Simulation summary

| Formula | Space group | Theory | m_h* (harmonic average over directions) [m_e] | Enthalpy of mixing ΔH_mix from the P-4m2 end members CdZnS2 and CdZnSe2 [meV per atom] |
|---|---|---|---|---|
| Cd2Zn2Se3S | Fmm2 | GGA-PBE | 0.213 | 3.795 |